DFT results

NiCu2SiS4 (space group Fmm2), at 300 K / r2SCAN / frequency below which heat is carried (50%) 44 cm-1 / frequency below which heat is carried (90%) 80 cm-1
CaMg2BiAs (space group P3m1), at 300 K / r²SCAN+rVV10 / frequency below which heat is carried (50%) 41 cm-1 / frequency below which heat is carried (90%) 116 cm-1